First-principles data

At the HSE06 level, N on O's site in amorphous InGaZnO4 (cooled at 3 K/ps) (remark: a learned potential made the glass; not checked against measurements, and a related check on crystals missed; a single hole may be bound too weakly) shows a SD of the (+1/0) CTL over sites of 0.29 eV, a SD of the (0/-1) CTL over sites of 0.33 eV, a site-to-site standard deviation of the charge transition level ε(+1/0) relative to the VBM of 0.27 eV and a site-to-site standard deviation of the charge transition level ε(0/-1) relative to the VBM of 0.35 eV.